Simulation summary

Q: What does MACE-MPA-0 (machine-learned potential) give for Cr2PtB2 in Immm (remark: not the ground state; without LO-TO splitting)?
A: The ω_max(Γ) is 856 cm⁻¹.

Task: estimate the DFT (PBEsol) result for As2 Sc3 Te1 in No. 164 (remark: without LO-TO splitting).
Answer: ω_max(Γ) 261 cm⁻¹

Q: What does MACE-MPA-0 (machine-learned potential) give for Bi1 Sb1 Se3 in No. 9 (remark: doubtful: it relaxed to a cell whose proportions differ from the given one's by over 8%; without LO-TO splitting)?
A: The ω_max(Γ) is 188 cm⁻¹.

Task: estimate the MACE-MPA-0 (machine-learned potential) result for U2IrC2 in I4/mmm (remark: without LO-TO splitting).
Answer: ω_max(Γ) 528 cm⁻¹

Q: What does PET-OMat-S (machine-learned potential) give for In3 Sb2 Sc3 Se4 in No. 2 (remark: without LO-TO splitting)?
A: The ω_max(Γ) is 231 cm⁻¹.

Q: What does DFT-LDA give for B1 Pt6 Sc2 in No. 225 (remark: without LO-TO splitting)?
A: The ω_max(Γ) is 607 cm⁻¹.

Task: estimate the PET-OMat-S (machine-learned potential) result for Ga5 Si1 Te4 in No. 87 (remark: without LO-TO splitting).
Answer: ω_max(Γ) 351 cm⁻¹

Q: What does PET-OMat-S (machine-learned potential) give for V9Ir in C2/m (remark: without LO-TO splitting)?
A: The ω_max(Γ) is 290 cm⁻¹.